With HSE06 on r2SCAN+rVV10 geometries, we obtain for an isolated slab with 4 metal-atom layers built from bulk ferroelectric Pca21 Hf0.5Zr0.5O2 in the (010) orientation (adsorbate-free, polar along c, Hf and Zr ordered in alternate layers) (remark: not checked against measurements; the k-mesh can miss a band edge) an ionisation energy I (mean of top and bottom faces) of 8.12 eV, an electron affinity averaged over both surfaces of 2.88 eV and a calculated band gap Eg (counting any surface states) of 5.24 eV.
Calculations on a freestanding (111)-oriented monoclinic ZrO2 (P21/c) thin film with a thickness of 5 cation layers (with 6 adsorbed H2O per face in a 49 Å² surface unit cell) with one-shot HSE06 on r2SCAN+rVV10 orbitals and geometries (remark: not checked against measurements; some molecules are loosely bound and turn easily; sensitive to the arrangement of H; the k-mesh can miss a band edge) yield an ionisation energy I (mean of top and bottom faces) of 6.95 eV, an electron affinity averaged over both surfaces of 1.40 eV and a calculated band gap Eg (counting any surface states) of 5.56 eV.
With one-shot HSE06 on r2SCAN+rVV10 orbitals and geometries, we obtain for a free-standing (0001) film of 7 cation layers cut from wurtzite (P63mc) AlN (2×2 cell, with 3 × (OH⁻ added on the positive face and H⁺ added on the negative face) per 33 Å² cell) (remark: this method missed its lab check; sensitive to the arrangement of H; the k-mesh can miss a band edge) a bulk-based ionization potential (IP) of the positive polar face of 6.57 eV and an ionization energy from the bulk VBM at the negative polar surface of 4.69 eV.
Calculations on a free-standing (011) film of 7 cation layers cut from non-polar orthorhombic (Pbcn) HfO2 (indexed on a 4.9 × 5.7 × 5.2 Å cell, bare) with HSE06 on r2SCAN+rVV10 geometries (remark: this method missed its lab check; the k-mesh can miss a band edge) yield an ionisation potential from the bulk valence band maximum averaged over the two faces of 8.72 eV.
With one-shot HSE06 on r2SCAN+rVV10 orbitals and geometries, we obtain for a free-standing (110) film of 3 cation layers cut from zinc blende (F-43m) ZnO (indexed on a 4.5 × 4.5 × 4.5 Å cell, bare) (remark: this method missed its lab check; the k-mesh can miss a band edge) an ionisation potential from the bulk valence band maximum averaged over the two faces of 7.02 eV.
With one-shot HSE06 on r2SCAN+rVV10 orbitals and geometries, we obtain for the 8-cation-layer free-standing (100) slab of NaCl-type MgO (Fm-3m) (2×2 cell, with 1 × (3 O replaced by 2 N) on each face per 35 Å² cell) (remark: this method missed its lab check; the k-mesh can miss a band edge) an ionisation potential from the bulk valence band maximum averaged over the two faces of 7.39 eV.
Calculations on a free-standing rutile (P42/mnm) TiO2(100) slab with 6 cation layers (2×2 slab, coverage of 5 H2O per 54 Å² on each face) with one-shot HSE06 on r2SCAN+rVV10 orbitals and geometries (remark: this method missed its lab check; some molecules are loosely bound and turn easily; sensitive to the arrangement of H; the k-mesh can miss a band edge) yield an ionisation potential from the bulk valence band maximum averaged over the two faces of 7.00 eV.
With one-shot HSE06 on r2SCAN+rVV10 orbitals and geometries, we obtain for a free-standing (100) film of 6 cation layers cut from polar orthorhombic (Pca21) HfO2 (polar axis c, 1×2 cell, bare, doped with 2 Gd for Hf and 1 O vacancy per 51 Å² cell, dopants in the middle layers) (remark: not checked against measurements; the doped film is only metastable; the k-mesh can miss a band edge; 4f levels left out) a depth of the valence band maximum below the higher of the two surface vacuum levels of 8.44 eV, an ionisation energy on the lower-vacuum-level side of 8.00 eV, an electron affinity χ on the side with the higher vacuum level of 3.40 eV, a lower-vacuum-level-side electron affinity of 2.96 eV and a calculated band gap Eg (counting any surface states) of 5.04 eV.
Calculations on a free-standing fluorite (Fm-3m) CeO2(111) slab with 8 cation layers (clean surface) with r2SCAN+rVV10 (remark: not checked against measurements; the k-mesh can miss a band edge) yield an ionisation energy I (mean of top and bottom faces) of 6.62 eV, an electron affinity averaged over both surfaces of 4.50 eV and a calculated band gap Eg (counting any surface states) of 2.13 eV.